Calculated properties

HSE06 hybrid DFT predicts that a Zn(Cd)^0 center in Zn2HgCdTe4 (space group #25) (32-atom cell) has a calculated largest gap near EF of 1.292 eV and a calculated energy gap between occupied and unoccupied states of 1.292 eV. SCAN+rVV10 gives the (111) surface of MgPt3 (space group Pm-3m) (9.0 Å film) a WF of 5.03 eV. GGA-PBEsol gives Cu4Ti3Ge2(10-10) surface (space group #189) (10.6 Å film) a DOS within ~0.2 eV of EF of 0.700 states/eV per atom. mTASK predicts that a neutral F interstitial in CsRbTeF6 (space group P3) (27-atom cell) has a net spin magnetic moment per cell of 1 μ_B and a maximum atom-resolved spin moment of 0.283 μ_B. PBEsol+SOC predicts that a Ba(i)^0 center in WMnBaO6 (space group #149) (27-atom cell) has a net spin magnetic moment per cell of 10.99 μ_B, a maximum atom-resolved spin moment of 4.319 μ_B and a maximum absolute local orbital moment of 0.024 μ_B. PET-OMAD-S (machine-learned potential) gives BiCuSr(11-20) surface (space group #187) (18.2 Å film) an E_surf of 0.71 J m-2. PET-OMat-S (machine-learned potential) predicts that Ga2Ir3La3(110) surface (space group #63) (7.8 Å film) has an E_surf of 0.98 J m-2. TM gives a (110)-oriented slab of BiSn2Sr2 (about 9 Å thick (on the ordered crystal's own axes)) a DOS within ~0.2 eV of EF of 0.623 states/eV per atom. MS-B86bl predicts that a Rh(Ge) center in GeS2 (space group #122) (1 in 10) has a net spin magnetic moment per cell of 0.999 μ_B and a maximum atom-resolved spin moment of 0.478 μ_B. HSEsol gives a V(P)^0 center (site 2 of 3) in ordered NbAs0.375P0.625 (space group #35) (32-atom cell) a DOS within ~0.4 eV of EF of 0.255 states/eV per atom. PET-OMat-S (machine-learned potential) predicts that ordered Si0.25Ge0.75C (space group #38) has a Voigt–Reuss–Hill shear modulus of 125.7 GPa, an isotropic Young's modulus in the Voigt–Reuss–Hill (VRH) scheme of 299.8 GPa, a mixing energy relative to SiC and GeC in the P42/mnm structure of 10.43 meV/atom, a polycrystalline Poisson's ratio ν (Hill average) of 0.192, an empirically estimated Vickers hardness of 18.98 GPa and a polycrystalline P-wave velocity of 8.159 km s⁻¹. GGA-PBEsol predicts that C11b MoGe2(100) surface (4.9 Å film) has a DOS within ~0.2 eV of EF of 0.579 states/eV per atom.